## Ca1 Ga1 H1 Sn1 (P3m1, #156)
r2SCAN with spin-orbit coupling results
VBM spin splitting (r2SCAN): 0.000 meV
valence-band-edge Rashba constant calculated with r²SCAN: 0.01 eV Å
spin splitting at the bottom of the conduction band with the r2SCAN meta-GGA: 15 meV
r2SCAN VBM valley splitting: 0.000 meV

## Hf2 O5 Rb2 (C2/m, #12)
r2SCAN results
net magnetization: 0.00 Bohr magnetons per atom

## Zr2Al3 (Fdd2)
r2SCAN results
room-temperature resistivity: 35.7 μΩ·cm

## BaAu (Pnma)
r2SCAN results
net magnetization: 0.00 Bohr magnetons per atom

## Mg1 O4 Rb2 Sn1 (P2/m, #10), carriers: electrons
full matrix elements in PBEsol, on HSE06's bands results
μn computed using full matrix elements: 110 cm²/Vs

## Ag1 Sc1 Se2 (P-3m1, #164)
r2SCAN+rVV10 results
max. Brillouin FOM (n⁷p²/ρv): 4003 10⁻⁹ m² s/kg
pressure derivative of the average refractive index (dn/dP): 28.70 10⁻³ per GPa
largest stress-optical coefficient: 53.76 per TPa
highest AO figure of merit for longitudinal acoustic waves: 75.66 10⁻¹⁵ s³/kg

## Al2 Li1 (I4/mmm, #139)
r2SCAN results
average volume per atom: 16.5 Å3/atom

## Cu1 K1 S3 Zr1 (Cmcm, #63)
r2SCAN+rVV10 with independent particles and HSE06's gap results
ion-clamped dielectric constant within the independent-particle approximation (IPA): 7.06
polarization-dependent absorption edge shift: 0.76 eV
photovoltaic efficiency limit for an absorber thickness of 500 nm: 28.5 %
linear absorption coefficient at a wavelength of 589 nm: 2.93 per μm